r²SCAN predicts that Al4GaN5 [I-4] has a lattice constant a of 6.947 Å, a lattice constant c of 4.395 Å, a density of 3.878 g/cm³, a mean distance to the nearest neighbour of 1.895 Å, a shortest distance from N to its first shell of neighbours of 1.888 Å and a longest distance from N to its first shell of neighbours of 1.957 Å.
r²SCAN gives Rh5Zr [P2/m] a lattice constant a of 3.878 Å, a lattice constant b of 3.879 Å, a lattice constant c of 6.195 Å, a density of 11.36 g/cm³, a mean distance to the nearest neighbour of 2.700 Å and a mean distance from Zr to its 12 nearest neighbours of 2.773 Å.